Calculated properties

beta-Ag2Te (space group P21/c), -4.5% biaxial strain in the (010) plane, other dimensions held; DFT (PBEsol); mean nearest-neighbour distance 2.707 angstrom; minimum first-shell distance around Ag 2.706 angstrom; maximum distance from Ag to its first-shell neighbors 3.033 angstrom
Pb2HfRuO6 (space group No. 225), under uniaxial strain of +2.25% in the [110] direction, other dimensions fixed; DFT (PBEsol); mean nearest-neighbour distance 2.140 angstrom; minimum first-shell distance around Ru 1.964 angstrom; maximum distance from Ru to its first-shell neighbors 1.984 angstrom
ScGaS3 (space group No. 161), using the InGaS3 cell parameters; DFT (PBE); mean nearest-neighbour distance 2.438 angstrom; avg. NN distance at the Sc site (6 neighbors) 2.590 angstrom
TiVGe2Si2 (space group No. 22), under uniaxial strain of +1.6% in the [100] direction, other dimensions fixed; DFT (PBE); mean nearest-neighbour distance 2.566 angstrom; minimum first-shell distance around Si 2.562 angstrom; maximum distance from Si to its first-shell neighbors 2.847 angstrom
KLaZr2O6 (space group No. 121), +2.4% biaxial strain parallel to (001), zero out-of-plane strain; r2SCAN meta-GGA; mean nearest-neighbour distance 2.229 angstrom; minimum first-shell distance around Zr 2.104 angstrom; maximum distance from Zr to its first-shell neighbors 2.143 angstrom
PbZn3S4 (space group R3m), on the lattice of PbCd3S4; DFT (PBE); mean nearest-neighbour distance 2.572 angstrom; avg. NN distance at the Zn site (4 neighbors) 2.536 angstrom
SnC2Si9 (space group No. 143), +2% biaxial strain parallel to (0001), zero out-of-plane strain; DFT (PBE); mean nearest-neighbour distance 2.043 angstrom; minimum first-shell distance around Si 1.931 angstrom; maximum distance from Si to its first-shell neighbors 2.441 angstrom
Cd4HgSe5 (space group No. 156), using the Cd4HgS5 cell parameters; DFT (PBEsol); mean nearest-neighbour distance 2.530 angstrom; avg. NN distance at the Se site (4 neighbors) 2.531 angstrom
Zr2TaNb2N5 (space group No. 160), -2.25% biaxial strain parallel to (0001), zero out-of-plane strain; DFT (PBEsol); mean nearest-neighbour distance 2.174 angstrom; minimum first-shell distance around Nb 2.164 angstrom; maximum distance from Nb to its first-shell neighbors 2.192 angstrom
Sn2SeS3, sheet, +0.75% biaxial strain in its plane; DFT (PBE); mean nearest-neighbour distance 2.633 angstrom; distance between the outermost atomic planes 3.267 angstrom; minimum first-shell distance around S 2.615 angstrom; maximum distance from S to its first-shell neighbors 2.621 angstrom
PbFCl (space group P63/mmc), +1% uniaxial strain along [0001], other dimensions held; DFT (PBE); mean nearest-neighbour distance 2.720 angstrom; minimum first-shell distance around Pb 2.458 angstrom; maximum distance from Pb to its first-shell neighbors 2.458 angstrom
LiFeS2 (space group P-3m1), +5.4% shear strain between [0001] and [1-100]; DFT-LDA; mean nearest-neighbour distance 2.289 angstrom; minimum first-shell distance around Fe 2.233 angstrom; maximum distance from Fe to its first-shell neighbors 2.257 angstrom
Fe2TiO5 (space group No. 63), +3% biaxial strain parallel to (100), zero out-of-plane strain; DFT (PBEsol); mean nearest-neighbour distance 1.939 angstrom; minimum first-shell distance around Ti 1.904 angstrom; maximum distance from Ti to its first-shell neighbors 2.124 angstrom
Sb2Se3 (space group Pnma), +3% uniaxial strain along [010], other dimensions held; PBE+D3(BJ); mean nearest-neighbour distance 2.692 angstrom; minimum first-shell distance around Se 2.634 angstrom; maximum distance from Se to its first-shell neighbors 2.815 angstrom
PbZn5S6 (space group No. 156), using the CdZn5S6 cell parameters; DFT (PBE); mean nearest-neighbour distance 2.360 angstrom; avg. NN distance at the Pb site (4 neighbors) 2.762 angstrom
PtPd2NiSi4 (space group No. 6), under uniaxial strain of +2.25% in the [010] direction, other dimensions fixed; DFT (PBE); mean nearest-neighbour distance 2.405 angstrom; minimum first-shell distance around Si 2.378 angstrom; maximum distance from Si to its first-shell neighbors 2.947 angstrom